When a C atom (in C2H6In; bonded to 3 H and In; one of 2 alike) of reacted InMe3 (split into C2H6In (on As) and CH3 (on Ga)) on bare GaAs(110) (coverage 0.74 per nm²) is calculated with PBEsol ΔSCF on r2SCAN+rVV10 geometries (remark: not checked against measurements; other products may be lower), the core-level C 1s binding-energy shift (relative to C bonded to 3 H and In in gaseous InMe3) is -0.86 eV. When a Ca-on-Al substitution in sapphire (aluminum oxide) (net spin moment: 2 μB for charge +1, 1 μB for charge 0) is calculated with r2SCAN + one-dimensional multiphonon theory with HSE06 coupling (remark: from an extrapolated curve; such values missed their lab check badly, and real capture can be far faster), the direct multiphonon capture cross-section at 300 K (hole capture at charge 0) is 4.7e-16 cm². When Sn on As's site in In3AlAs4 [P-43m] (an ordered alloy) is calculated with DD-RSH-CAM, the distance from the Sn atom to its nearest neighbour, Al (charge -1) is 2.59 Å and the displacement of the Sn atom from the lattice site (charge -1) is 0.05 Å. We ran harmonic transition-state theory on RPBE//rev-vdW-DF2 on the reaction SiHF* → SiH* + F* on Si-terminated tetragonal WSi2(112) (remark: the surface itself rearranges) and found that its log10 of the forward rate constant in s⁻¹ (200 °C) is 5.3, its log10 of the forward rate constant in s⁻¹ (300 °C) is 6.5, its log10 of the forward rate constant in s⁻¹ (400 °C) is 7.4 and its log10 of the backward rate constant in s⁻¹ (300 °C, per site at unit coverages) is 3.6. We ran transition-state theory on rev-vdW-DF2//r2SCAN+rVV10 on the reaction RuO3(OH)* + H2 → RuHO2(OH)2* on TiN(111), with a full layer of O in the places of the next N, and H on one O in three, carrying the product of O-H* + RuO4 → O* and (RuO4·H)* (10 Pa gas pressure, 0.93 nm² cell) (remark: not checked against measurements; the reference surface relaxed to a lower form) and found that its log10 of the reverse rate constant in s⁻¹ (250 °C) is 2.2. When N on Ga's site in wurtzite GaN [P63mc] (charge +1, spin 1/2, about C3v symmetry, nucleus: Ga with 4 N at 1.87 to 1.96 Å, 3.51 Å from the atom with the most spin, mean of 3 alike) is calculated with r2SCAN on HSE06 geometries (remark: the isotropic part lacks core polarization; in a test radical the isotropic part was over 25% off the all-electron value), the isotropic ⁶⁹Ga hyperfine coupling a is -31.4 MHz and the axial ⁶⁹Ga hyperfine coupling b (A∥ = a + 2b) is -0.90 MHz. We ran HSE06 hybrid DFT on wurtzite AlN with Ca on 8.33% of the cation sites and Hf on 8.33% of the cation sites (stress-free, one quasi-random Al40Ca4Hf4N48 cell) (remark: the same calculation in r2SCAN+rVV10 missed its lab check) and found that its optical permittivity perpendicular to c is 4.46 and its optical permittivity along c is 4.67. We ran HISS on V_O with added H near the a-HfO₂/a-InGaZn₄O₇ interface (1.0 Å from interface 1 on the amorphous HfO₂ side) (remark: one site in one model; one charge is only metastable; the passivant doesn't stay bonded at the defect; includes a wider rearrangement of the stack; its depth differs with its charge; the same calculation in HSE06 missed its lab check) and found that its transition level above valence band of amorphous InGaZn4O7 (+3/+1) is 3.46 eV. We ran rev-vdW-DF2 on TiCl₂* on TiSi₂(131) (C54 phase, Si/Ti termination, cell with a < b < c) and found that its net Bader charge on the adsorbate is 0.00 e, its work function change on adsorption (one adsorbate per 1.11 nm²) is 0.12 eV and its highest harmonic wavenumber of the adsorbate is 348 cm-1. When the second intermediate in the aqueous cleavage of the Zn-O bond of Zn(OH)(H2O)2-OZn(OH)(H2O)2 (a cluster model of an oxide of In, Ga, Zn or Sn, such as IGZO or ITO) by two HF (3 further explicit waters, etchant at 1 mol/L, its parts already together, a path on which the metal first binds the new group; at this point: with the bond whole and a new group other than water on the metal) is calculated with B3LYP-D4/C-PCM, the Zn-O distance (bond to the leaving group) is 2.049 Å, the Zn-F distance (new bond) is 1.891 Å and the angle between the new bond and the bond to the leaving group is 112 degrees. When the lutetium magnesium germanide Lu₂MgGe₂ [P4/mbm] (DFT-r2SCAN optimised crystal structure) is calculated with DFT (PBEsol), the product ρλ of resistivity and mean free path (constant mean free path, along a) is 38.5 ×10⁻¹⁶ Ω m², the product ρλ of resistivity and mean free path (constant mean free path, along c) is 19.8 ×10⁻¹⁶ Ω m² and the product ρλ of resistivity and mean free path (constant mean free path, from the conductivity's mean over directions) is 29.3 ×10⁻¹⁶ Ω m². When a vacuum-separated HfO₂ (111) slab containing 8 cation layers and constructed from the monoclinic structure (space group P21/c) (2 F in place of one O, substitution density 4 per 49 Å² on each surface) is calculated with one-shot HSE06 on r2SCAN+rVV10 orbitals and geometries (remark: not checked against measurements; the k-mesh can miss a band edge), the electron affinity (from the bulk band edge, mean of both faces) is 4.94 eV.